First-principles data

At the DFT (r2SCAN) level, the (113) surface of ZrPtZn5 in P4/mmm shows a surface energy per unit area of 1.5 J/m2.